Calculated properties

Q: What does LDA give for PdCd2 (P-3m1)?
A: The lowest optical phonon at the zone centre (negative if imaginary) is 64.23 cm⁻¹.